Within r2SCAN+rVV10, a freestanding (100)-oriented ZrO2 thin film 6 cation layers thick, cut from the ferroelectric orthorhombic Pca2_1 phase (c is the polar axis, 1×2 cell, bare, 2 Y substituting Zr plus 1 missing O per 51 Å² cell, in the film's middle layers) (remark: not checked against measurements; the doped film is only metastable) is found to have a mean change on doping in the bond vectors of cation layer 1 (counted from the surface, mean of both faces) of 0.18 Å, a mean change on doping in the bond vectors of cation layer 2 (counted from the surface, mean of both faces) of 0.22 Å and a mean change on doping in the bond vectors of cation layer 3 (counted from the surface, mean of both faces) of 0.24 Å.